Calculated properties

According to DFT-LDA, Sc6BiSb (P-6m2) has a DOS near E_F (about ±0.2 eV) of 1.436 states/eV per atom.

At the r2SCAN meta-GGA level, Ca3Hf3Cd2C2 (P-4m2) ((001) plane strained biaxially by -1.5%) shows a unit cell dimension a of 4.603 angstrom, a cell length c of 9.831 angstrom, a mass density of 7.210 g/cm3, a ⟨d_NN⟩ of 2.498 angstrom, a shortest center-to-vertex distance in the C coordination polyhedron of 2.181 angstrom and a maximum distance from C to its first-shell neighbors of 2.735 angstrom.